First-principles data

## substrate-free ultrathin HfO₂ film (polar orthorhombic Pmn21 parent phase, (101) orientation, 6 cation layers), 3.4 × 5.1 × 3.8 Å cell setting, bare surfaces identified by the as-cleaved polarization direction
HSE06 on r2SCAN+rVV10 geometries results
remark: not checked against measurements; the film left that phase as it relaxed, and what it became depends on the search; the k-mesh can miss a band edge
ionisation energy (polarization's positive face): 8.16 eV
ionisation energy (polarization's negative face): 8.16 eV
electron affinity (polarization's positive face): 2.91 eV
electron affinity (polarization's negative face): 2.91 eV
computed band gap (counting any surface states): 5.25 eV

## a free-standing (110) film of 4 cation layers cut from tetragonal (P42/nmc) ZrO2, indexed on a 3.6 × 3.6 × 5.2 Å cell, bare, held to its symmetry
HSE06 on r2SCAN+rVV10 geometries results
remark: not checked against measurements; keeps its phase only while its symmetry is held; the k-mesh can miss a band edge
ionisation energy (mean of both faces): 8.07 eV
electron affinity (mean of both faces): 3.49 eV
computed band gap (counting any surface states): 4.58 eV

## free-standing (010) slab of polar orthorhombic (Pca21) Hf₀.₅Zr₀.₅O₂ with 6 cation layers, 1 HCl adsorbed for every 27 Å² of each face, alternately stacked Hf and Zr planes, polar direction parallel to c
r2SCAN+rVV10 results
remark: not checked against measurements; sensitive to the arrangement of H; the k-mesh can miss a band edge
ionisation energy (mean of both faces): 7.78 eV
electron affinity (mean of both faces): 3.81 eV
computed band gap (counting any surface states): 3.97 eV